When the (01-12) facet of Ge3La8STe4 (R-3m) is calculated with r2SCAN+rVV10, the γ_surf is 0.7 J/m². We ran r2SCAN+rVV10 on InSb3Se6 (P21/m) and found that its crystallographic density D_x is 5.71 g/cm³, its energy relative to the most stable decomposition products is 94 meV/atom and its E_coh is 3.00 eV atom⁻¹. When GeO2Sc2 (I4/mmm) is calculated with r²SCAN, the crystallographic density D_x is 4.08 g/cm³, the energy relative to the most stable decomposition products is 249 meV/atom, the E_coh is 6.08 eV atom⁻¹ and the DOS at the Fermi level is 0.24 per eV per atom. When Ni5O16P4 (P-1) is calculated with r²SCAN, the shear modulus μ is 46 GPa and the modulus of elasticity in tension is 117 GPa. When Ga12HfY3 (P4/mmm) is calculated with r²SCAN, the cell volume per atom is 19 Å3/atom. When Lu2O5Zr (Cmcm) is calculated with r²SCAN, the crystallographic density D_x is 7.19 g/cm³, the energy relative to the most stable decomposition products is 40 meV/atom and the E_coh is 7.32 eV atom⁻¹. We ran r²SCAN on Sc3AlB (Pm-3m) and found that its cell volume per atom is 20 Å3/atom. When the (102) facet of CeHf3O8 (P-1) is calculated with r²SCAN, the γ_surf is 1.3 J/m². When BaF6Mg2 (Pnma) is calculated with r²SCAN, the total magnetic moment per atom is 0.0 μ_B/atom. When Li2TiF6 (P42/mnm) is calculated with HSE, the calculated lowest direct bandgap is 6.78 eV. When the (110) facet of Pb2S6Si (Ibam) is calculated with band alignment in G0W0 (on r2SCAN's bands) (remark: the crystal distorts in a learned potential), the E_vac − E_VBM at the G0W0 level is 6.25 eV, the depth of the G0W0 quasiparticle conduction band edge below the vacuum level is 4.38 eV, the E_v(rutile TiO2) − E_v at the G0W0 level is -1.92 eV, the G₀W₀ limiting barrier height for carriers from rutile TiO2 is -1.92 eV and the electron barrier height Φ_e from rutile-phase TiO2 for the most stable surface in G0W0 is 0.41 eV. When Ba3CeO9Ru2 (P63/mmc) is calculated with r²SCAN, the formation energy per atom is -2.5 eV atom⁻¹. When CoScSn (Pnma) is calculated with r²SCAN, the bulk modulus B_0 is 88 GPa. We ran r²SCAN on C2InV5 (Immm) and found that its lowest energy change on exchanging the positions of two dissimilar atoms is 2.60 eV. When AlAs8In7 (F-43m) is calculated with HSE, the valence band complexity factor N_v*K* from HSE06 is 1.9, the minimum effective mass of holes over all directions at the HSE06 level is 0.49 m0, the HSE06-calculated hole mass m_h along the highest-mass direction is 0.49 m0, the minimum same-k energy spacing between the topmost valence band and the next near the valence band maximum in HSE06 is 0.00 eV, the assured valence-band Fermi surface complexity factor N_v*K* from HSE06 is 1.9 and the assured valence-band density of states effective mass at the HSE06 level is 0.75 m0. We ran r²SCAN on the (10-10) facet of AlMg2Tm3 (P-3m1) and found that its γ_surf is 1.3 J/m². In experiments on Ga2O3 (R-3c), the density is 6.4666 g/cm³ (α, corundum). In experiments on Ga2O3 (C2/m), the cohesive energy is 4.94 eV per atom (heats of formation). When alpha-Ga2O3 is calculated with r²SCAN, the crystallographic density D_x is 6.42 g/cm³ and the E_coh is 4.87 eV atom⁻¹. When an Al interstitial defect (Al(i)) in Ag2In2SSe3 (C2) is calculated with the study of a defect (r2SCAN+rVV10, against HSE06's band edges), the defect formation energy E_f (E_F at midgap, most favorable chemical potentials) is 3.27 eV and the energy to form the interstitial from its elemental reservoir at a mid-gap Fermi level is 0.67 eV. When AuBaO2 (C2/m) is calculated with r²SCAN, the crystallographic density D_x is 8.42 g/cm³, the energy relative to the most stable decomposition products is 54 meV/atom and the E_coh is 4.42 eV atom⁻¹. When Mo4Si5Ti2 (Ibam) is calculated with r²SCAN, the formation energy per atom is -0.6 eV atom⁻¹. We ran r2SCAN+rVV10 on Ho5Sb4Se (I4/m) and found that its cell volume per atom is 28 Å3/atom. We ran r²SCAN on Gd12Ta3VO28 (C2/m) and found that its bulk modulus B_0 is 140 GPa. We ran r2SCAN+rVV10 on Hg7Tl5 (C2/m) and found that its elongation of the Wulff shape is 1.03, its equilibrium crystal shape (ECS) flatness is 1.02, its percentage of total facet area from the dominant form in the equilibrium morphology is 32 %, its surface energy weighted by Wulff facet area fractions is 0.45 J/m² and its E_form (5 nm NP) is 0.077 eV atom⁻¹. When AuCuSn (F-43m) is calculated with r²SCAN, the bulk modulus B_0 is 102 GPa.